Computed values

a-Hf–Si–O (16.7 at.% Hf, 16.7 at.% Si and 66.7 at.% O), scandium at the hafnium position, avg. over sites / hybrid DFT (HSE06) (remark: this method missed its lab check; a learned potential made the glass) / Et − EV, vertical transition 0 → -1 2.77 eV / vertical (Franck–Condon) 0 → -1 transition level below the CBM 3.17 eV
a-Si–N–O (40 at.% Si, 40 at.% N and 20 at.% O), oxygen on the nitrogen site, avg. over sites / hybrid DFT (HSE06) (remark: this method failed its lab check in oxides; a learned potential made the glass; the carrier often lies away from the defect) / trap level Et − Ev (+1/−1) 2.50 eV / trap depth Ec − Et (+1/−1) 2.18 eV
a-Sn0.71W0.16Zn0.13O2.03 / r²SCAN+rVV10 (remark: a learned potential made the glass; this method failed its lab check; its conductivities tend to be low) / vibrational thermal conductivity at 100 K in the Allen–Feldman model 0.392 W/m·K / vibrational thermal conductivity at 150 K in the Allen–Feldman model 0.520 W/m·K / vibrational thermal conductivity at 200 K in the Allen–Feldman model 0.608 W/m·K / vibrational thermal conductivity at 250 K in the Allen–Feldman model 0.669 W/m·K / vibrational thermal conductivity at 400 K in the Allen–Feldman model 0.768 W/m·K / vibrational thermal conductivity at 500 K in the Allen–Feldman model 0.798 W/m·K
a-Al0.36Ge0.3Zr0.19La0.15O1.745 / r²SCAN+rVV10 (remark: a learned potential made the glass) / ρ 4.61 g/cm³